{"formula": "hexagonal Bi2Ge2Te5", "sg": "P-3m1", "xc": "r²SCAN+rVV10", "shear modulus [GPa]": 21.0, "modulus of elasticity in tension [GPa]": 51.5, "Poisson's ratio ν": 0.23, "mass per unit volume [g/cc]": 7.07, "B [GPa]": 28.8, "universal elastic anisotropy index": 1.8, "lab value": "density 7.17 g/cm³ (trigonal, 293 K, calculated from lattice parameters)"}
{"formula": "YPt2Ga2", "sg": "P4/nmm", "xc": "DFT (r2SCAN)", "avg. Bader charge (Y) [e]": 1.85, "avg. Bader charge (Pt) [e]": -1.36, "avg. Bader charge (Ga) [e]": 0.43}
{"formula": "CuMn5Cl12", "sg": "C2/m", "xc": "r²SCAN+U+rVV10", "on-site magnetic moment m_Cu [μ_B]": -0.58}
{"formula": "Fe5P6TeO24", "sg": "P1, triclinic", "xc": "hybrid DFT (HSE06)", "largest sphere-integrated Fe moment magnitude [μ_B]": 4.06, "largest sphere-integrated O moment magnitude [μ_B]": 0.13, "largest sphere-integrated Te moment magnitude [μ_B]": 0.12}
{"formula": "V3Ir2Pt", "sg": "P4/mmm, tetragonal", "xc": "r²SCAN+SOC", "MAE per unit volume [MJ/m³]": 1.05, "magnetocrystalline energy [meV per magnetic atom]": 0.27}
{"formula": "Cs2Mo3O9(TeO3)", "sg": "P63", "xc": "DFT (r2SCAN)", "shear modulus [GPa]": 23.2, "modulus of elasticity in tension [GPa]": 59.9, "Poisson's ratio ν": 0.29, "mass per unit volume [g/cc]": 4.94, "B [GPa]": 42.6, "universal elastic anisotropy index": 1.0}
{"formula": "CaFeP2O7", "sg": "P-1, triclinic", "xc": "r²SCAN+U", "electron effective mass at 14° from c* [m_e]": 13, "CB effective mass me* at 15° from the a* direction [m_e]": 16, "conduction-band effective mass at 2° to the b direction [m_e]": 28}
{"formula": "ZrTiCSb", "sg": "P-6m2, hexagonal", "xc": "DFT (r2SCAN)", "electric field gradient (EFG) Vzz at zirconium nuclei [×10²¹ V/m²]": 3.47, "asymmetry parameter of the electric field gradient at Zr": 0.00, "magnitude of the Zr quadrupole coupling constant [MHz]": 14.8, "max. NQR freq. (Zr) [MHz]": 4.43, "electric field gradient (EFG) Vzz at titanium nuclei [×10²¹ V/m²]": 1.08, "asymmetry parameter of the electric field gradient at Ti": 0.00}
{"formula": "Mg4Pt2AlSi", "sg": "P-6m2", "xc": "DFT (r2SCAN)", "formation energy per atom [eV atom⁻¹]": -0.7}
{"formula": "La2Fe3B5", "sg": "C2, monoclinic", "xc": "DFT (r2SCAN)", "avg. Bader charge (La) [e]": 1.42, "avg. Bader charge (Fe) [e]": 0.15, "avg. Bader charge (B) [e]": -0.66}
{"formula": "HgP2", "sg": "P-3m1", "xc": "r²SCAN+rVV10", "electron DOS effective mass [m_e]": 0.50, "NC (300 K) [per cm³]": 8.7e+18, "splitting between the lowest and second-lowest conduction bands [eV]": 0.66, "effective hole mass [m_e]": 0.23, "mdh* [m_e]": 0.38, "VB effective density of states at 300 K [per cm³]": 6e+18}
{"formula": "Fe5Ni6Rh", "sg": "Cmmm, orthorhombic", "xc": "DFT (r2SCAN)", "formation energy per atom [eV atom⁻¹]": -0.1}
{"formula": "Ta6Mo5Sb", "sg": "Immm, orthorhombic", "xc": "DFT (r2SCAN)", "resistivity–mean free path product along the worst axis [×10⁻¹⁶ Ω m²]": 22.3}
{"formula": "K2AmTe3O12", "sg": "R-3m", "xc": "DFT (r2SCAN)", "avg. Bader charge (K) [e]": 0.93, "avg. Bader charge (Am) [e]": 2.45, "avg. Bader charge (Te) [e]": 3.49, "avg. Bader charge (O) [e]": -1.23}
{"formula": "Tl2TcCl6", "sg": "P-3m1", "xc": "r²SCAN+rVV10 shifted to the HSE06 gap", "direct optical absorption onset E_onset at 1 μm⁻¹ [eV]": 3.05, "calculated onset energy in excess of the band gap Eg [eV]": 0.23, "direct optical absorption onset E_onset at 10 μm⁻¹ [eV]": 3.15, "α at 589 nm (direct transitions only) [per μm]": 0.00, "η_max of an ideal 0.5 μm thick solar cell (direct transitions only) [%]": 3.1}
{"formula": "TiV2PdN", "sg": "P4/mmm, tetragonal", "xc": "DFT (r2SCAN)", "electric field gradient (EFG) Vzz at titanium nuclei [×10²¹ V/m²]": -6.72, "asymmetry parameter of the electric field gradient at Ti": 0.13, "magnitude of the Ti quadrupole coupling constant [MHz]": 40.1, "max. NQR freq. (Ti) [MHz]": 8.58, "electric field gradient (EFG) Vzz at vanadium nuclei [×10²¹ V/m²]": -6.91, "asymmetry parameter of the electric field gradient at V": 0.01}